Simulation summary

gas-phase dissociative electron attachment e⁻ + BMe2(CH2SiMe3) → BMe2 + CH2SiMe3⁻
functional: PBE0-D3(BJ)//ωB97X-D3(BJ)
remark: not checked against measurements
0 K thermochemical threshold energy: 3.65 eV

Ge(100)-(2×1) slab with one OH at the same end of every dimer in a row and one H at the opposite end, Ti atom (in C6H18N3Ti; bonded to 3 N, and to O of the surface) of the adsorbed product of the step O-H* + Ti(NMe2)4 → O-Ti(NMe2)3* + HNMe2, coverage = 0.78/nm2
functional: r2SCAN ΔSCF on r2SCAN+rVV10 geometries
remark: its lab check passed, but had no case like this; its calibration, in a metal, may not carry over; the product may have lower forms; less sure, as electrons probably drifted into a level that the hole pulls down; less sure for a transition metal in a compound
Ti 2p3/2 binding energy (referenced to the vacuum level of the adsorbate-free surface, calibrated to one measured line): 460.36 eV

GaN(0001) with F at three quarters of a monolayer relative to top Ga, after HF adsorption of 7.6 per nm², reaction HF(g) → HF(surface, split or whole), 1.05 nm² slab cell
functional: HSE06//r2SCAN+rVV10
remark: not checked against measurements; a rebuilt layer, which a real surface needn't reach; the polar slab has an unscreened field
mean reaction energy between zero coverage and this coverage: -1.16 eV
average ΔE of reaction over the coverage range from 5.7 per nm² to the present coverage: -1.14 eV

parallel bilayer of Bi2SeTe2 sliding from AbCaB CaBcA to AbCaB AbCaB stacking, site letters run upward through the stack, cations lowercase and anions uppercase
functional: LDA
remark: not checked against measurements; the LDA lacks long-range dispersion
interlayer binding energy (in AbCaB CaBcA stacking): 17.73 meV/Å²

hydroxylated β-Ga2O3(010), with 5.8 terminal OH and 5.8 bridging OH per nm², Cl atom (in Cl3Zr; bonded to Zr; one of 2 alike) of the adsorbed product of the step O-H* + ZrCl4 → O-ZrCl3* + HCl, coverage 0.73 per nm²
functional: r2SCAN ΔSCF on r2SCAN+rVV10 geometries
remark: not checked against measurements; the product may have lower forms
Cl 2p3/2 binding energy shift relative to Cl bonded to Zr in gas-phase ZrCl4: -2.72 eV
Cl 2p3/2 CLS in the initial-state approximation, relative to Cl bonded to Zr in isolated ZrCl4 molecules: -1.71 eV
Cl 2p3/2 BE shift due to final-state effects, referenced to Cl bound to Zr in ZrCl4 vapor: -1.01 eV

oxygen vacancy (V_O) in the vicinity of the HfO2/GaN(0001) interface, HfO2/GaN interface #1 (Ga-polar, (0001)), 0.8 Å on the amorphous HfO2 side, bonded to 1Ga+2Hf
functional: HSE06
remark: one site in one model; a metastable level; includes a wider rearrangement of the stack; not converged with the cell's size; this method missed its lab check; includes rebonding
vertical CTL from q = +1 to q = 0 with respect to the GaN VBM: 3.08 eV
Franck-Condon shift in the final state of the +1 → 0 charge transition: 1.07 eV
vertical CTL from q = 0 to q = +1 with respect to the GaN VBM: 0.97 eV
Franck-Condon shift in the final state of the 0 → +1 charge transition: 1.04 eV
ΔQ between the relaxed geometries of charge states +1 and 0: 7.1 amu^½ Å

cubic BAs, C at the As position complexed with Si at the B position, charge 0, C3v symmetry, local vibrational mode: the 2nd highest of 9, 2-fold degenerate
functional: RPBE at r2SCAN's lattice
remark: may lie within the host's longitudinal optical band
harmonic mode frequency ω (64-site supercell, Brillouin zone sampled at one point): 784 1/cm

InGaZnO4 (amorphous, surface OH: 6.9 nm⁻²), band of the bend of OH bonded to Ga and Ti (the higher in wavenumber of 2 such; one mode per cell) at the reacting site after the step O-H* + TiCl4 → O-TiCl3* + HCl, 1.2 nm² per periodic cell
functional: rev-vdW-DF2
remark: such values missed their lab check in r2SCAN+rVV10; one small patch, and a learned potential made the glass; the product may have lower forms
wave number (harmonic): 868 1/cm